Calculated properties

We ran optB88-vdW//r2SCAN+rVV10 on the reaction [C8H18O3P]* + Ru(tmm)(CO)3 → [C8H18O3P]Ru(tmm)(CO)2* + CO (Ru(tmm)(CO)3 = tricarbonyl(trimethylenemethane)ruthenium) at a full inhibitor layer of octylphosphonic acid (bound by OctPO3H2 + OH* → PC8H18O3* + H2O; 0.7 per nm²) on methylated amorphous SiO2 as a model for SiOCH, with 2.8 Si–CH3 nm⁻² and 1.4 OH nm⁻² (1.45 nm² surface unit cell) (remark: not checked against measurements; one patch of a glass that a learned potential made; the slab may have a lower form) and found that its energy change of reaction from isolated reactants to adsorbed products is 0.76 eV.
When the etch step ClF3(g) → Cl (on 1 Al and 2 Ru) + F (on 1 Al and 2 Ru) + F (on 1 Ru) + F (on 2 Al) (ClF3 breaking its Cl-F bond) on bare RuAl(110) (1.00 nm² cell) is calculated with rev-vdW-DF2//r2SCAN+rVV10 (remark: not checked against measurements; its electronic state is in doubt; r2SCAN+rVV10's magnetism here may be an artefact), the reaction energy relative to the separated reactants is -9.36 eV.
When Ni(CO)4* dissociation into Ni(CO)3* and CO* on the Al/Ni-terminated NiAl(110) surface is calculated with optB88-vdW//rev-vdW-DF2 (remark: this method puts whole depositions too far uphill), the surface reaction energy ΔE, each adsorbate in its own cell is -1.49 eV.
When CCCCC* dissociation into CCC* and C2* on Rh(111) is calculated with optB88-vdW//rev-vdW-DF2 (remark: not checked against measurements), the surface reaction energy ΔE, each adsorbate in its own cell is 0.23 eV.